First-principles data

According to DFT-r2SCAN, NaBaPtH3 in P63/mmc has a minimum platinum–hydrogen bond distance d_min of 1.70 Å, a minimum sodium–hydrogen bond distance d_min of 2.37 Å and a minimum barium–hydrogen bond distance d_min of 3.03 Å.

At the r2SCAN+rVV10 level, Ag2GeIn2Se6 in Cc, #9 shows a minimum germanium–selenium bond distance d_min of 2.33 Å, a minimum indium–selenium bond distance d_min of 2.62 Å and a minimum silver–selenium bond distance d_min of 2.65 Å.

According to DFT-r2SCAN, Sr2AuZn2 in C2/m has a first-neighbor distance r(Zn–Zn) of 2.55 Å, a minimum gold–zinc bond distance d_min of 2.63 Å, a minimum strontium–zinc bond distance d_min of 3.23 Å and a minimum strontium–gold bond distance d_min of 3.26 Å.

According to DFT-r2SCAN, Al3AuNiRhZr3 in P-6, #174 has a minimum nickel–aluminum bond distance d_min of 2.47 Å, a minimum zirconium–rhodium bond distance d_min of 2.73 Å and a minimum gold–aluminum bond distance d_min of 2.74 Å.